Relaxed structures from a DFT study of a Si vacancy near the interface of nitrided SiO2 on Si0.75Ge0.25(110) strained to Si

They can include metastable forms and reference structures, such as a clean host or a free molecule. Learned potentials proposed many of the starting structures, and made any amorphous part.

A periodic cell (Ge24H4N8O68Si130, charge -2), relaxed in r2SCAN:
234
Lattice="10.8886 0 0 0 11.5491 0 -0.7137 -0.4219 31.6983" pbc="T T T"
Si 1.341 7.784 0.535
Si 2.508 5.643 0.695
Si 7.738 1.783 0.89
Si 7.942 5.521 0.931
Si 6.67 7.506 0.926
Si 2.793 9.56 0.911
Si 6.518 11.354 0.938
Si 7.948 9.469 1.028
Si 1.216 11.362 1.038
Si 2.319 1.896 1.113
Si 1.044 3.867 1.123
Si 6.487 3.708 1.159
Ge 10.772 7.626 2.645
Si 9.283 1.805 2.756
Si 3.75 5.744 2.776
Si 9.282 5.717 2.848
Ge 5.285 7.557 2.893
Si 3.931 9.522 2.927
Si 9.312 9.532 2.92
Si 10.684 11.438 2.93
Si 5.203 11.45 2.899
Si 3.762 1.771 2.969
Ge 5.083 3.77 3.025
Si 10.57 3.781 2.978
Si 7.916 1.841 4.727
Si 6.553 -0.06 4.824
Si 1.109 3.789 4.846
Si 2.47 5.705 4.776
Si 7.955 5.714 4.818
Si 1.1 7.597 4.773
Ge 2.489 9.526 4.844
Ge 2.441 1.817 4.926
Si 6.588 3.787 4.877
Si 6.565 7.582 4.898
Ge 7.937 9.53 4.877
Si 1.059 11.441 4.898
Ge 9.242 1.831 6.746
Si 3.837 5.698 6.747
Si 5.248 3.808 6.811
Ge 10.666 3.802 6.819
Si 9.284 5.735 6.757
Si 5.197 7.619 6.813
Si 10.651 7.636 6.754
Si 3.858 9.547 6.821
Si 9.277 9.532 6.848
Si 5.245 11.45 6.804
Si 10.622 11.437 6.816
Ge 3.872 1.856 6.885
Si 7.901 1.852 8.749
Si 6.551 3.774 8.75
Ge 7.923 5.722 8.723
Si 1.093 7.656 8.727
Ge 1.103 -0.066 8.773
Si 6.572 -0.083 8.755
Si 2.474 1.88 8.823
Si 1.106 3.765 8.801
Ge 2.483 5.714 8.761
Si 6.521 7.652 8.77
Si 2.492 9.536 8.75
Si 7.925 9.545 8.776
Ge 5.159 -0.071 10.713
Si 10.624 -0.056 10.74
Si 9.249 1.859 10.698
Si -0.225 3.748 10.734
Ge 5.176 3.811 10.705
Ge 9.327 5.728 10.715
Si 5.179 7.641 10.711
Si -0.199 7.686 10.73
Si 3.791 9.522 10.713
Si 9.282 9.566 10.704
Si 3.786 1.875 10.757
Si 3.805 5.753 10.771
Si 1.141 -0.055 12.641
Si 7.846 1.875 12.607
Ge 7.87 9.586 12.638
Si 6.496 -0.025 12.701
Si 2.491 1.87 12.724
Si 1.11 3.775 12.673
Si 6.515 3.795 12.667
Ge 7.883 5.746 12.678
Si 1.099 7.677 12.727
Si 6.47 7.665 12.669
Si 2.486 9.566 12.678
Ge 2.496 5.732 12.815
Ge 9.23 1.892 14.544
Ge -0.25 -0.073 14.579
Si -0.249 3.795 14.578
Si 5.148 3.863 14.565
Si 9.323 5.721 14.575
Si 5.177 7.609 14.634
Si 3.83 9.557 14.633
Si 9.23 9.563 14.582
Si 5.183 -0.066 14.686
Si 3.86 1.894 14.676
Si -0.285 7.687 14.661
Ge 3.664 5.734 15.052
Si 6.529 3.798 16.439
Si 1.147 4.071 16.411
Si 1.12 0.108 16.529
Si 2.341 2.078 16.492
Si 6.651 7.678 16.492
Si 2.425 9.735 16.532
Ge 7.877 1.856 16.572
Ge 8.011 5.706 16.564
Si 8 9.586 16.577
Si 6.539 -0.123 16.655
Ge 0.613 8.194 16.856
Si 3.525 5.781 18.098
Si 5.016 3.878 18.2
Si 9.733 5.527 18.245
Si 1.134 6.347 18.194
Si 5.079 7.584 18.196
Si 9.697 9.386 18.227
Si -0.119 3.517 18.293
Si 3.679 1.872 18.406
Si 3.777 9.474 18.442
Si -0.212 -0.041 18.479
Si 5.032 -0.015 18.503
Si 9.262 1.77 18.506
O 6.114 4.196 19.447
O 1.026 3.799 19.531
O 9.037 8.807 19.64
H 8.4 1.803 19.719
O 5.726 7.467 19.715
O 0.704 0.225 19.837
O 3.497 5.68 19.776
O 9.297 5.996 19.777
O 2.881 8.947 19.752
O 5.631 0.476 20.024
N 0.984 6.895 19.977
N 3.141 1.458 20.099
Si 1.667 1.03 20.846
Si -0.4 6.316 20.85
Si 2.019 8.012 20.776
Si 4.612 1.33 20.997
Si 6.013 4.063 21.06
Si 1.131 3.86 21.159
Si 8.739 8.412 21.19
O 4.982 2.865 21.341
Si 5.992 7.127 21.261
Si 3.576 5.637 21.36
O 7.566 7.331 21.443
O 0.947 2.304 21.59
O 7.406 3.505 21.727
N 5.326 5.54 21.695
O 1.207 9.127 21.657
O 2.558 4.417 21.753
N -0.161 4.852 21.765
O 9.986 7.552 21.788
N 3.008 7.159 21.971
O 8.414 9.792 21.983
O 2.03 0.058 22.076
O 5.376 8.261 22.26
O 8.357 0.896 22.359
O 4.671 0.646 22.464
Si 1.833 10.164 22.717
Si 7.877 2.396 22.837
Si 3.967 8.136 23.037
Si 8.15 10.966 23.051
O 3.256 9.575 23.224
Si 10.031 4.507 23.295
O 9.199 3.101 23.481
O 6.649 10.975 23.696
Si 5.613 0.684 23.771
O 6.577 2.035 23.806
O 8.995 5.663 23.781
O 0.873 10.333 23.984
O 0.458 4.477 24.267
O 9.166 10.72 24.287
O 4.268 7.616 24.556
O 6.764 6.808 24.746
O 4.592 0.577 25.049
Si -0.303 10.56 25.023
Si 8.182 6.106 25.111
Si 5.366 6.961 25.542
Si 0.917 5.18 25.632
O 0.799 6.817 25.626
O -0.036 0.376 25.871
O 4.827 5.505 25.942
O 9.05 7.229 25.883
H 7.922 4.943 25.97
O -0.266 9.29 26.043
O 2.384 4.626 26.052
Si -0.383 7.705 26.355
Si 4.217 -0.118 26.461
O 5.023 10.055 26.535
O -0.233 4.748 26.695
Si 3.815 4.67 26.843
O 2.669 11.037 26.853
O 5.608 7.681 26.995
O 4.616 3.27 27.058
Si -0.451 0.768 27.381
O 8.949 0.144 27.588
O 4.752 0.794 27.68
O -0.452 2.349 27.663
Si 5.651 9.134 27.69
O 7.17 9.638 27.921
Si -0.19 3.894 28.046
O -0.294 7.469 27.958
Si 4.829 2.265 28.312
O 3.557 5.298 28.321
Si 1.931 10.711 28.281
O 0.635 0.11 28.399
O 1.525 9.167 28.567
Si 8.216 10.659 28.59
O 1.262 4.114 28.704
O 9.61 4.507 29.076
O 4.816 9.204 29.109
O 6.183 2.267 29.202
Si 0.695 7.885 29.162
O 3.62 2.651 29.299
Si 2.295 5.191 29.343
O 9.383 9.763 29.251
O 1.731 6.688 29.446
O 2.969 11.049 29.498
O 7.444 -0.011 29.704
O 8.586 2.384 29.999
Si 7.244 1.521 30.208
Si 3.988 10.023 30.262
Si 9.125 3.832 30.463
H 2.638 0.965 30.743
N -0.085 8.053 30.707
Si 3.403 3.076 30.847
Si 9.687 9.362 30.783
N 2.625 4.63 30.93
O 8.074 4.805 31.216
O 4.955 10.916 31.198
O 3.094 9.103 31.265
N 2.575 1.722 31.416
O -0.519 3.502 31.413
H 5.052 7.131 31.438
O 4.849 3.322 31.505
O 8.287 8.947 31.457
O -0.576 10.683 31.495

A periodic cell (Ge24H4N8O68Si130, charge -1, net moment 1 μB), relaxed in r2SCAN:
234
Lattice="10.8886 0 0 0 11.5491 0 -0.7137 -0.4219 31.6983" pbc="T T T"
Si 1.339 7.763 0.516
Si 2.512 5.629 0.683
Si 7.751 1.757 0.869
Si 7.955 5.494 0.93
Si 6.68 7.474 0.919
Si 2.807 9.529 0.881
Si 6.536 11.325 0.927
Si 7.954 9.438 1.028
Si 1.231 11.336 1.002
Si 2.333 1.872 1.089
Si 6.501 3.682 1.149
Si 1.058 3.843 1.104
Ge 10.783 7.591 2.623
Si 9.299 1.766 2.73
Si 3.765 5.708 2.755
Si 9.299 5.681 2.84
Si 3.774 1.73 2.948
Ge 5.297 7.52 2.883
Si 3.944 9.483 2.9
Si 9.329 9.495 2.911
Si 5.215 11.413 2.881
Si 10.702 11.4 2.902
Ge 5.092 3.729 3.008
Si 10.582 3.743 2.955
Si 7.932 1.794 4.698
Si 2.485 5.66 4.747
Si 1.118 7.553 4.739
Si 1.128 3.743 4.814
Si 7.966 5.668 4.804
Ge 2.505 9.48 4.815
Si 6.569 11.443 4.803
Ge 2.454 1.769 4.903
Si 6.602 3.738 4.855
Si 6.581 7.537 4.886
Ge 7.953 9.485 4.867
Si 1.075 11.393 4.872
Ge 9.264 1.776 6.709
Si 3.858 5.645 6.707
Si 9.304 5.683 6.737
Si 10.669 7.584 6.713
Ge 10.685 3.748 6.781
Si 5.26 3.751 6.784
Si 5.212 7.566 6.799
Si 3.873 9.495 6.79
Si 9.294 9.476 6.838
Si 5.26 11.393 6.779
Si 10.638 11.38 6.79
Ge 3.885 1.798 6.861
Si 7.92 1.788 8.702
Si 6.576 3.711 8.714
Ge 2.507 5.65 8.713
Ge 7.939 5.663 8.698
Si 1.119 7.593 8.673
Si 2.515 9.477 8.72
Si 6.596 11.404 8.723
Si 2.49 1.809 8.801
Si 1.132 3.706 8.752
Si 6.537 7.589 8.761
Si 7.941 9.478 8.77
Ge 1.109 11.413 8.754
Si 9.263 1.804 10.648
Ge 5.212 -0.138 10.695
Si 10.609 -0.136 10.718
Si 3.828 1.805 10.722
Si -0.215 3.684 10.664
Ge 5.209 3.746 10.667
Si 3.828 5.678 10.723
Ge 9.333 5.664 10.696
Si -0.173 7.611 10.662
Si 5.2 7.565 10.708
Si 3.834 9.462 10.673
Si 9.277 9.469 10.719
Si 1.172 -0.135 12.578
Si 7.893 1.836 12.575
Si 1.149 3.707 12.565
Si 1.167 7.575 12.611
Si 2.524 9.496 12.62
Si 6.589 -0.094 12.671
Si 2.511 1.782 12.665
Si 6.493 3.734 12.667
Ge 7.89 5.669 12.677
Si 6.401 7.533 12.736
Ge 7.886 9.448 12.704
Ge 2.574 5.613 12.793
Ge -0.183 -0.126 14.528
Ge 9.296 1.84 14.495
Si -0.2 3.765 14.465
Si 5.043 3.796 14.529
Si -0.182 7.605 14.537
Si 3.924 9.569 14.536
Si 5.312 -0.107 14.646
Si 3.886 1.774 14.613
Si 9.358 5.683 14.566
Si 9.338 9.502 14.62
Si 5.057 7.52 14.735
Ge 3.103 5.752 15.775
Si 1.365 3.916 16.182
Si 6.519 3.745 16.329
Ge 1.442 7.591 16.308
Si 6.701 7.733 16.417
Si 2.571 9.673 16.427
Si 1.102 -0.064 16.534
Ge 7.942 1.849 16.504
Si 2.435 1.867 16.477
Ge 7.917 5.688 16.487
Si 8.13 9.564 16.625
Si 6.631 -0.152 16.663
Si 0.035 3.896 18.121
Si 4.064 5.726 18.052
Si 9.514 5.745 18.235
Si 5.287 7.676 18.21
Si 9.476 2.005 18.322
Si 5.263 3.756 18.262
Si 0.117 7.517 18.283
Si 3.769 1.837 18.41
Si 3.815 9.46 18.403
Si -0.218 -0.006 18.508
Si 5.111 -0.048 18.525
Si 9.578 9.418 18.537
O 1.022 4.022 19.452
O 6.391 3.999 19.483
O 3.241 5.89 19.498
H 8.731 2.227 19.598
O 2.77 9 19.618
O 5.961 7.634 19.71
O 0.749 0.274 19.815
O 9.146 5.939 19.862
N 0.713 7.136 19.932
O 8.738 9.014 19.912
O 5.671 0.451 20.059
N 3.198 1.452 20.088
Si 1.898 8.134 20.693
Si 1.703 1.086 20.823
Si 10.352 6.368 20.896
Si 4.655 1.331 21.017
Si 1.108 3.957 21.07
Si 6.043 4.072 21.067
Si 3.498 5.741 21.102
O 4.998 2.882 21.323
Si 5.973 7.186 21.25
N 5.236 5.594 21.441
Si 8.616 8.47 21.437
O 0.953 2.393 21.46
O 2.574 4.487 21.559
O 1.143 9.272 21.584
O 7.499 7.325 21.689
N -0.159 4.915 21.768
N 2.903 7.217 21.81
O 7.371 3.612 21.898
O 9.903 7.585 21.886
O 2.032 0.153 22.096
O 5.242 8.31 22.171
O 8.337 9.786 22.318
O 4.698 0.688 22.499
O 8.274 0.934 22.486
Si 1.759 10.25 22.705
Si 7.845 2.455 22.958
Si 3.848 8.137 22.965
O 3.131 9.562 23.232
Si 10.053 4.53 23.318
Si 8.081 11.045 23.274
O 9.227 3.12 23.522
O 9.015 5.676 23.808
Si 5.553 0.776 23.868
O 6.527 2.122 23.915
O 0.735 10.426 23.914
O 6.577 11.06 23.894
O 0.502 4.496 24.25
O 4.21 7.547 24.444
O 9.097 10.874 24.513
O 6.749 6.832 24.694
O 4.466 0.679 25.083
Si 8.173 6.158 25.109
Si -0.312 10.627 25.093
Si 5.333 6.972 25.469
Si 0.932 5.194 25.632
O 0.795 6.829 25.607
O 0.056 0.408 25.948
O 4.834 5.515 25.913
O 9.045 7.299 25.854
H 7.902 5.02 25.997
O -0.214 9.312 26.045
O 2.397 4.647 26.056
Si -0.374 7.728 26.344
Si 4.162 -0.07 26.489
O 4.983 10.11 26.493
O -0.232 4.752 26.676
Si 3.834 4.686 26.838
O 5.561 7.734 26.898
O 2.63 11.067 26.898
O 4.639 3.289 27.053
Si -0.429 0.793 27.439
O 8.974 0.147 27.591
Si 5.628 9.171 27.627
O 4.743 0.81 27.706
O -0.447 2.374 27.694
O -0.284 7.463 27.941
O 7.151 9.668 27.855
Si -0.181 3.923 28.046
Si 4.84 2.289 28.315
O 3.584 5.319 28.315
Si 1.912 10.729 28.331
O 0.626 0.138 28.489
O 1.501 9.183 28.586
Si 8.207 10.657 28.563
O 1.278 4.147 28.684
O 9.621 4.531 29.079
O 4.809 9.211 29.058
O 6.193 2.284 29.203
Si 0.694 7.879 29.156
O 9.348 9.731 29.233
O 3.625 2.679 29.289
Si 2.319 5.207 29.335
O 1.753 6.704 29.439
O 2.972 11.046 29.53
O 7.436 -0.013 29.676
O 8.599 2.381 29.979
Si 7.257 1.518 30.191
Si 4.002 10 30.248
Si 9.139 3.825 30.453
H 2.681 0.963 30.733
N -0.099 8.028 30.694
Si 3.415 3.084 30.843
Si 9.675 9.339 30.763
N 2.636 4.635 30.921
O 8.089 4.787 31.218
O 3.116 9.063 31.244
O 4.981 10.874 31.187
N 2.6 1.719 31.406
O -0.501 3.482 31.393
H 5.063 7.094 31.431
O 4.862 3.327 31.498
O 8.285 8.925 31.453
O -0.572 10.658 31.468

A periodic cell (Ge24H4N8O68Si130, charge -1, net moment 1 μB), relaxed in r2SCAN:
234
Lattice="10.8886 0 0 0 11.5491 0 -0.7137 -0.4219 31.6983" pbc="T T T"
Si 1.342 7.784 0.535
Si 2.51 5.644 0.693
Si 7.74 1.785 0.891
Si 7.939 5.523 0.93
Si 6.668 7.508 0.924
Si 2.792 9.561 0.912
Si 6.52 11.356 0.937
Si 7.947 9.469 1.027
Si 1.216 11.363 1.036
Si 2.317 1.897 1.108
Si 1.045 3.87 1.122
Si 6.488 3.709 1.161
Ge 10.772 7.627 2.642
Si 9.286 1.806 2.753
Si 3.754 5.745 2.772
Si 9.284 5.719 2.845
Ge 5.285 7.559 2.891
Si 3.934 9.524 2.926
Si 9.314 9.533 2.918
Si 10.685 11.439 2.928
Si 5.205 11.452 2.898
Si 3.764 1.772 2.963
Ge 5.083 3.771 3.024
Si 10.57 3.783 2.975
Si 7.918 1.842 4.723
Si 6.557 -0.059 4.82
Si 1.112 3.791 4.838
Si 2.471 5.707 4.768
Si 7.956 5.716 4.814
Si 1.103 7.599 4.767
Ge 2.491 9.527 4.84
Ge 2.442 1.818 4.918
Si 6.591 3.788 4.873
Si 6.568 7.583 4.894
Ge 7.939 9.531 4.872
Si 1.063 11.442 4.894
Ge 9.246 1.831 6.738
Si 3.842 5.699 6.733
Si 10.655 7.638 6.748
Si 5.25 3.808 6.803
Ge 10.668 3.803 6.808
Si 9.289 5.737 6.75
Si 5.199 7.621 6.806
Si 3.861 9.549 6.815
Si 9.281 9.533 6.841
Si 10.625 11.437 6.81
Si 5.247 11.45 6.798
Ge 3.875 1.856 6.874
Si 6.577 -0.082 8.746
Si 7.905 1.851 8.738
Si 6.557 3.773 8.74
Ge 2.486 5.714 8.739
Ge 7.926 5.724 8.713
Si 1.101 7.659 8.72
Si 2.499 9.539 8.745
Ge 1.106 -0.068 8.766
Si 2.479 1.879 8.812
Si 1.112 3.765 8.783
Si 6.527 7.655 8.761
Si 7.929 9.546 8.766
Ge 5.174 -0.066 10.71
Si 10.624 -0.059 10.731
Si 3.794 1.875 10.743
Si 9.253 1.857 10.688
Si -0.226 3.746 10.709
Ge 5.184 3.811 10.695
Ge 9.333 5.731 10.7
Si 3.816 5.755 10.738
Si 5.186 7.643 10.701
Si -0.193 7.688 10.72
Si 3.802 9.528 10.709
Si 9.282 9.56 10.695
Si 1.14 -0.058 12.631
Si 7.865 1.883 12.608
Si 1.125 3.775 12.631
Ge 7.874 9.573 12.633
Si 6.518 -0.028 12.697
Si 2.496 1.862 12.704
Si 6.527 3.798 12.654
Ge 7.893 5.748 12.664
Si 1.103 7.682 12.718
Si 6.463 7.654 12.669
Si 2.492 9.569 12.671
Ge 2.498 5.734 12.761
Si -0.24 3.838 14.525
Ge -0.25 -0.069 14.57
Si 3.897 1.869 14.631
Ge 9.246 1.907 14.554
Si 5.164 3.85 14.553
Si 9.32 5.752 14.574
Si 5.154 7.594 14.633
Si 3.826 9.557 14.63
Si 9.225 9.567 14.582
Si 5.21 -0.085 14.678
Si -0.272 7.703 14.663
Ge 3.645 5.697 14.986
Si 6.527 3.796 16.442
Si 1.152 3.897 16.382
Si 1.102 0.1 16.526
Si 2.435 1.994 16.474
Si 6.622 7.662 16.496
Si 2.436 9.754 16.537
Ge 7.885 1.863 16.578
Ge 8.005 5.709 16.559
Si 7.98 9.575 16.574
Si 6.546 -0.121 16.66
Ge 0.605 8.246 16.863
Si 3.47 5.722 18.118
Si 5.014 3.854 18.209
Si 9.743 5.546 18.224
Si 5.022 7.563 18.183
Si 9.675 9.409 18.227
Si -0.092 3.553 18.325
Si 1.116 6.454 18.265
Si 3.702 1.843 18.429
Si -0.211 -0.029 18.49
Si 5.056 -0.034 18.523
Si 9.284 1.794 18.504
Si 3.764 9.479 18.457
O 6.103 4.193 19.449
O 1.041 3.831 19.551
O 9.042 8.814 19.638
H 8.45 1.878 19.733
O 5.655 7.425 19.7
O 0.709 0.217 19.841
O 3.456 5.639 19.786
O 9.317 5.995 19.759
O 2.861 8.963 19.764
O 5.642 0.46 20.044
N 0.968 6.926 20.009
N 3.146 1.436 20.107
Si 2.017 8.035 20.811
Si 1.667 1.024 20.858
Si -0.418 6.318 20.873
Si 4.617 1.313 21.016
Si 6.004 4.054 21.068
Si 1.127 3.865 21.187
Si 5.971 7.117 21.247
Si 8.718 8.419 21.185
O 4.972 2.856 21.336
Si 3.564 5.631 21.376
O 7.548 7.324 21.378
O 0.94 2.303 21.581
O 7.398 3.499 21.727
N 5.311 5.532 21.691
O 1.2 9.136 21.693
O 2.548 4.418 21.789
N -0.173 4.854 21.774
O 9.956 7.555 21.796
N 3.013 7.164 21.974
O 8.379 9.792 21.975
O 2.027 0.062 22.091
O 5.38 8.256 22.25
O 8.348 0.895 22.357
O 4.674 0.637 22.48
Si 1.841 10.173 22.749
Si 7.871 2.392 22.845
Si 3.979 8.139 23.046
Si 8.147 10.966 23.056
O 3.274 9.582 23.218
Si 10.022 4.507 23.314
O 9.195 3.098 23.482
O 6.654 10.976 23.715
Si 5.613 0.682 23.794
O 6.572 2.036 23.811
O 8.983 5.661 23.787
O 0.902 10.342 24.024
O 0.457 4.479 24.269
O 9.188 10.708 24.264
O 4.274 7.617 24.558
O 6.763 6.809 24.751
Si -0.3 10.562 25.041
O 4.588 0.576 25.061
Si 8.177 6.105 25.125
Si 0.918 5.18 25.639
O 0.797 6.817 25.625
Si 5.367 6.959 25.553
O -0.051 0.381 25.881
O 4.824 5.504 25.94
O 9.05 7.227 25.889
H 7.916 4.941 25.981
O 2.385 4.625 26.052
O -0.274 9.288 26.052
Si -0.383 7.703 26.364
Si 4.211 -0.118 26.477
O 5.009 10.049 26.541
O -0.237 4.747 26.695
Si 3.815 4.667 26.846
O 2.661 11.047 26.863
O 5.606 7.679 27.002
O 4.617 3.268 27.058
Si -0.459 0.773 27.394
O 8.941 0.148 27.597
O 4.758 0.792 27.689
O -0.456 2.354 27.67
Si 5.646 9.134 27.697
O 7.162 9.643 27.922
O -0.29 7.463 27.964
Si -0.193 3.899 28.051
Si 4.833 2.266 28.316
O 3.558 5.299 28.321
Si 1.925 10.716 28.291
O 0.627 0.113 28.409
O 1.52 9.17 28.572
Si 8.211 10.66 28.597
O 1.26 4.122 28.705
O 9.606 4.514 29.078
O 4.812 9.203 29.116
O 6.186 2.27 29.207
Si 0.699 7.885 29.167
O 3.621 2.653 29.3
Si 2.297 5.195 29.345
O 9.378 9.759 29.252
O 1.739 6.694 29.454
O 2.965 11.052 29.506
O 7.442 -0.013 29.716
O 8.589 2.385 30.004
Si 7.247 1.523 30.211
Si 3.985 10.025 30.267
Si 9.123 3.836 30.464
H 2.639 0.966 30.741
N -0.085 8.053 30.71
Si 3.404 3.077 30.848
Si 9.685 9.36 30.783
N 2.627 4.631 30.932
O 8.071 4.807 31.218
O 4.953 10.919 31.202
O 3.093 9.104 31.27
N 2.574 1.722 31.415
O -0.519 3.512 31.415
H 5.045 7.132 31.44
O 4.848 3.321 31.509
O 8.288 8.944 31.46
O -0.579 10.682 31.496

A periodic cell (Ge24H4N8O68Si130), relaxed in r2SCAN:
234
Lattice="10.8886 0 0 0 11.5491 0 -0.7137 -0.4219 31.6983" pbc="T T T"
Si 1.351 7.752 0.505
Si 2.522 5.618 0.674
Si 7.768 1.744 0.858
Si 7.972 5.479 0.933
Si 6.697 7.456 0.918
Si 2.821 9.514 0.874
Si 6.555 11.312 0.924
Si 7.966 9.421 1.026
Si 1.249 11.322 0.993
Si 2.353 1.858 1.081
Si 6.517 3.667 1.14
Si 1.076 3.826 1.099
Ge 10.802 7.567 2.618
Si 9.32 1.74 2.716
Si 3.782 5.683 2.744
Si 9.323 5.655 2.84
Si 3.795 1.701 2.939
Ge 5.314 7.492 2.879
Si 3.965 9.456 2.892
Si 9.348 9.469 2.907
Si 5.236 11.384 2.88
Si 10.723 11.374 2.895
Ge 5.105 3.703 2.994
Si 10.602 3.714 2.951
Si 7.953 1.755 4.681
Si 2.505 5.626 4.734
Si 1.141 7.52 4.733
Si 1.153 3.705 4.806
Si 6.626 3.701 4.829
Si 7.987 5.634 4.797
Ge 2.531 9.444 4.807
Si 6.593 11.405 4.799
Ge 2.479 1.729 4.895
Si 6.602 7.503 4.881
Ge 7.975 9.448 4.863
Si 1.101 11.354 4.862
Ge 9.294 1.724 6.683
Si 3.888 5.598 6.684
Si 9.331 5.643 6.726
Si 10.697 7.54 6.711
Si 5.288 3.702 6.753
Ge 10.703 3.701 6.764
Si 5.236 7.523 6.795
Si 9.319 9.428 6.833
Si 3.897 9.451 6.785
Si 5.295 11.342 6.781
Si 10.664 11.33 6.777
Ge 3.914 1.747 6.851
Si 7.961 1.727 8.676
Si 6.627 3.649 8.66
Si 1.149 3.651 8.733
Ge 2.52 5.592 8.671
Ge 7.97 5.616 8.687
Si 1.147 7.543 8.676
Si 2.539 9.428 8.716
Si 6.639 11.342 8.727
Ge 1.125 11.355 8.746
Si 2.508 1.753 8.784
Si 6.565 7.539 8.757
Si 7.99 9.407 8.78
Si 9.294 1.745 10.627
Si -0.191 3.634 10.648
Ge 5.257 3.674 10.588
Si 3.883 5.606 10.641
Si 3.845 1.754 10.7
Ge 9.36 5.616 10.69
Si -0.085 7.515 10.706
Si 5.217 7.517 10.699
Si 3.851 9.415 10.672
Si 9.317 9.376 10.749
Si 10.619 11.339 10.709
Ge 5.235 11.362 10.683
Si 7.928 1.78 12.548
Si 2.506 1.694 12.632
Si 1.172 3.63 12.556
Si 6.545 3.679 12.578
Si 2.543 9.439 12.627
Si 1.158 11.34 12.575
Si 6.599 -0.133 12.664
Ge 7.906 5.636 12.665
Si 1.289 7.455 12.681
Ge 7.876 9.393 12.717
Ge 2.754 5.412 12.751
Si 6.375 7.469 12.752
Si 4.975 3.814 14.302
Ge -0.193 -0.13 14.529
Ge 9.298 1.854 14.488
Si -0.178 3.778 14.457
Si -0.17 7.59 14.534
Si 5.318 -0.11 14.639
Si 3.866 1.768 14.572
Si 9.355 5.679 14.568
Si 9.335 9.49 14.619
Si 3.895 9.579 14.562
Si 5.009 7.51 14.785
Ge 2.969 5.939 16.03
Si 6.384 3.842 16.241
Si 1.372 3.973 16.189
Ge 7.863 1.927 16.445
Ge 1.342 7.726 16.379
Si 1.076 0.007 16.537
Si 2.447 1.923 16.462
Ge 7.895 5.701 16.482
Si 6.678 7.743 16.45
Si 2.555 9.752 16.46
Si 8.109 9.585 16.621
Si 6.616 -0.117 16.657
Si 0.026 3.956 18.131
Si 4.032 5.786 18.156
Si 9.415 2.089 18.274
Si 5.216 3.805 18.255
Si 9.477 5.787 18.255
Si 0.045 7.588 18.339
Si 5.285 7.712 18.262
Si 3.756 1.87 18.409
Si 3.801 9.492 18.434
Si 5.099 -0.015 18.535
Si -0.277 0.064 18.497
Si 9.517 9.478 18.576
O 6.365 4.045 19.456
O 1.005 4.052 19.465
H 8.683 2.331 19.552
O 3.194 5.944 19.571
O 2.756 9.011 19.635
O 5.97 7.69 19.749
O 0.692 0.357 19.794
O 9.11 5.968 19.88
O 8.681 9.073 19.946
N 0.679 7.168 19.95
O 5.652 0.491 20.06
N 3.171 1.483 20.073
Si 1.876 8.154 20.719
Si 1.672 1.126 20.816
Si 10.318 6.398 20.919
Si 4.627 1.37 21.017
Si 1.086 3.991 21.091
Si 6.027 4.106 21.052
Si 3.474 5.772 21.169
O 4.967 2.927 21.29
Si 5.953 7.228 21.29
O 0.933 2.427 21.47
N 5.221 5.627 21.454
Si 8.587 8.514 21.475
O 2.552 4.509 21.597
O 1.117 9.303 21.584
O 7.475 7.368 21.735
N -0.184 4.947 21.778
O 7.352 3.627 21.872
N 2.867 7.247 21.859
O 9.878 7.623 21.897
O 2.014 0.173 22.065
O 5.199 8.349 22.19
O 8.332 9.824 22.36
O 4.668 0.736 22.497
O 8.257 0.966 22.5
Si 1.723 10.287 22.707
Si 7.819 2.487 22.959
Si 3.814 8.18 23.005
Si 10.032 4.558 23.335
O 3.088 9.602 23.257
Si 8.061 11.088 23.307
O 9.195 3.156 23.525
O 9 5.711 23.815
Si 5.523 0.814 23.872
O 6.494 2.163 23.906
O 0.675 10.486 23.885
O 6.547 11.1 23.896
O 0.487 4.51 24.253
O 4.192 7.585 24.471
O 9.062 10.921 24.558
O 6.736 6.866 24.695
O 4.439 0.7 25.084
Si 8.159 6.192 25.119
Si -0.333 10.659 25.104
Si 5.323 6.991 25.48
Si 0.928 5.208 25.634
O 0.787 6.843 25.596
O 4.83 5.526 25.899
O 9.038 7.329 25.86
O 0.064 0.427 25.961
O 2.396 4.661 26.049
H 7.887 5.053 26.004
O -0.209 9.33 26.031
Si -0.374 7.747 26.339
Si 4.158 -0.062 26.49
O 4.987 10.122 26.485
O -0.23 4.767 26.683
Si 3.836 4.694 26.829
O 5.555 7.741 26.91
O 2.631 11.071 26.906
O 4.642 3.296 27.042
Si -0.422 0.806 27.454
O 8.984 0.154 27.599
Si 5.632 9.185 27.624
O 4.749 0.817 27.702
O -0.444 2.387 27.703
O 7.158 9.675 27.844
O -0.274 7.476 27.934
Si -0.17 3.934 28.05
Si 4.848 2.297 28.305
O 3.594 5.326 28.308
Si 1.915 10.737 28.34
O 0.632 0.147 28.503
O 1.507 9.191 28.595
Si 8.213 10.657 28.561
O 1.292 4.15 28.68
O 9.64 4.54 29.092
O 4.819 9.225 29.056
O 6.202 2.289 29.193
Si 0.704 7.88 29.152
O 9.351 9.728 29.233
O 3.635 2.685 29.282
Si 2.332 5.21 29.329
O 1.762 6.705 29.437
O 2.978 11.051 29.54
O 7.437 -0.016 29.675
O 8.607 2.38 29.968
Si 7.264 1.518 30.177
Si 4.01 10.002 30.249
Si 9.153 3.818 30.453
H 2.707 0.961 30.728
N -0.091 8.02 30.691
Si 3.431 3.084 30.836
Si 9.682 9.331 30.759
N 2.65 4.634 30.916
O 8.108 4.778 31.227
O 3.132 9.053 31.241
O 4.987 10.871 31.195
N 2.623 1.715 31.404
O -0.492 3.455 31.396
H 5.074 7.071 31.434
O 4.88 3.328 31.49
O 8.298 8.912 31.455
O -0.562 10.648 31.468
